## CeBr8 in C2/c
r2SCAN+rVV10 shifted to the HSE06 gap results
refractive index at 589 nm in a direction 9° from the a axis: 2.08
RI at 589 nm (close to the ab-plane normal): 2.61
index of refraction for b-polarized light (589 nm): 2.66

## Fr3VCl6·4H2O in Immm
r2SCAN+U shifted to the HSE06 gap results
index of refraction for a-polarized light (589 nm): 1.59
index of refraction for b-polarized light (589 nm): 1.63
refractive index n in the crystallographic c direction at λ = 589 nm: 1.58

## C10H11NO2S in P-1
r2SCAN+rVV10 shifted to the HSE06 gap results
refractive index at 589 nm in a direction 52° from the a axis: 1.65
refractive index at 589 nm in a direction 40° from the a axis: 1.88
n (λ = 589 nm, E at 26° to b): 1.90

## AgTiTeO6 in C2/c
r2SCAN shifted to the HSE06 gap results
index of refraction for b-polarized light (589 nm): 2.64
refractive index at 589 nm in a direction 44° from the a axis: 2.76
n at 589 nm along the indicatrix axis 46° from the crystallographic c axis: 4.00

## YBiO3 in R-3
r2SCAN shifted to the HSE06 gap results
index of refraction at 589 nm for light polarized perpendicular to the c-axis: 2.27
refractive index n in the crystallographic c direction at λ = 589 nm: 2.23

## ordered ZnSiSb0.5As1.5 in C2
r2SCAN shifted to the HSE06 gap results
n(589 nm, E ⊥ ab): 3.94
index of refraction for b-polarized light (589 nm): 4.03
index of refraction for a-polarized light (589 nm): 4.20

## TlCl3 in C2/m
r2SCAN+rVV10 shifted to the HSE06 gap results
n at 589 nm along the indicatrix axis 39° from the crystallographic c axis: 2.05
refractive index at 589 nm in a direction 19° from the a axis: 2.07
index of refraction for b-polarized light (589 nm): 2.07

## Sn2SeS in Pmc21
r2SCAN+rVV10 shifted to the HSE06 gap results
index of refraction for a-polarized light (589 nm): 5.23
index of refraction for b-polarized light (589 nm): 4.42
refractive index n in the crystallographic c direction at λ = 589 nm: 5.72